DFT results

V₂CAs (space group P6₃/mmc); vdW-DF3-opt2; longitudinal elastic wave velocity: 7.45 km s⁻¹; transverse sound velocity: 4.26 km s⁻¹; Debye temperature: 615 K [expt.: Debye temperature 444 K (211 MAX phase, calorimetric)]